| Crystal | Space group | System | Method | Remark | E_form [eV] |
|---|---|---|---|---|---|
| tetragonal Ti₂WCo | P4/mmm | neutral tungsten vacancy (V_W), supercell size: 32 atoms, reference: pure elements | MACE-MPA-0 (machine-learned potential) | - | 1.73 |
| orthorhombic MgRh₂Si | Cmcm | neutral magnesium vacancy (V_Mg), supercell size: 24 atoms, reference: pure elements | HSE | doubtful: it includes the strain energy of another functional's geometry | 2.98 |
| CdGa2SiO6 | P-3m1 | neutral Cd vacancy, 40-atom cell, from the pure elements | SevenNet-0 (machine-learned potential) | - | 3.78 |
| tetragonal Ca₂Pd₄CuAs₃ | P4̄m2 | neutral calcium-on-palladium antisite defect (Ca_Pd) (site 2 of 3), supercell size: 30 atoms, reference: pure elements | r²SCAN | - | -0.65 |
| orthorhombic YbNiC₂ | Amm2 | neutral carbon vacancy (V_C), supercell size: 32 atoms, reference: pure elements | r²SCAN | doubtful: it includes the strain energy of another functional's geometry | 2.42 |
| Na2CdSiSe4 | I-42m | neutral Se interstitial, 32-atom cell, from the pure elements | r²SCAN+D4 | - | 1.42 |
| orthorhombic Ta₂NbMoB₄ | Amm2 | neutral boron vacancy (V_B) (site 3 of 3), supercell size: 24 atoms, reference: pure elements | GGA-PBEsol | - | 2.34 |
| InScO3 | R3m | neutral O vacancy (site 1 of 3), 35-atom cell, from the pure elements | r²SCAN | - | 6.67 |